Computed values

YPt2Zn3 (Imm2)
functional: DFT (r2SCAN)
electron-phonon coupling constant λ: 0.465
300 K electron mean free path: 6.223 nm

Zr3MoIn2C2 (P3m1, No. 156)
functional: DFT (r2SCAN)
remark: doubtful
electron-phonon coupling constant λ: 0.516

NbTaB2 (Pmc21)
functional: DFT (r2SCAN)
electron-phonon coupling constant λ: 0.212
300 K electron mean free path: 16.80 nm

alpha-Ti, -2.4% uniaxial strain parallel to [1-100]
functional: DFT (PBEsol)
electron-phonon coupling constant λ: 0.693
300 K electron mean free path: 2.433 nm
measured: unstrained Ti (P63/mmc): electron–phonon coupling constant 0.38 (empirical, from tunnelling, Tc and specific heat)

Mo2Ru3Ag2Rh (Amm2, No. 38)
functional: DFT (r2SCAN)
electron-phonon coupling constant λ: 0.528
300 K electron mean free path: 4.748 nm

RuCu2 (Cmcm)
functional: DFT (r2SCAN)
electron-phonon coupling constant λ: 0.331
300 K electron mean free path: 4.542 nm

ordered Hf0.5Zr0.5Al2 (F-43m, No. 216)
functional: DFT (r2SCAN)
remark: doubtful
electron-phonon coupling constant λ: 0.068
300 K electron mean free path: 34.05 nm

LuAg2In (Fm-3m, No. 225)
functional: DFT (r2SCAN)
electron-phonon coupling constant λ: 0.364
300 K electron mean free path: 9.082 nm

YScAl4 (F-43m, No. 216)
functional: DFT (r2SCAN)
electron-phonon coupling constant λ: 0.301
300 K electron mean free path: 8.032 nm

NiAsS (Pmn2_1, No. 31)
functional: DFT (r2SCAN)
electron-phonon coupling constant λ: 0.366
300 K electron mean free path: 5.905 nm

Nb2Ti2CN2 (Imm2)
functional: DFT (r2SCAN)
electron-phonon coupling constant λ: 0.670
300 K electron mean free path: 3.046 nm

W2PtRu (Amm2)
functional: DFT (r2SCAN)
electron-phonon coupling constant λ: 0.843
300 K electron mean free path: 2.323 nm

NbMoW (Imma, No. 74)
functional: DFT (PBEsol)
remark: doubtful
electron-phonon coupling constant λ: 1.641
300 K electron mean free path: 1.292 nm

CaYPdAg (F-43m, No. 216)
functional: DFT (r2SCAN)
electron-phonon coupling constant λ: 0.323
300 K electron mean free path: 9.386 nm

Zr3TiN2 (Amm2)
functional: DFT (r2SCAN)
electron-phonon coupling constant λ: 0.448
300 K electron mean free path: 4.531 nm

Ta2NbWMo2 (Cmmm, No. 65)
functional: DFT (r2SCAN)
electron-phonon coupling constant λ: 0.280
300 K electron mean free path: 14.54 nm